{"compound": "(10-10) hexagonal Na3Sb surface", "system": "thickness t = 9.3 Å", "method": "DFT (PBE)", "mean distance to the nearest neighbour [Å]": 2.985, "distance between the film's outermost nuclei [Å]": 7.606, "shortest distance between two atoms [Å]": 2.890}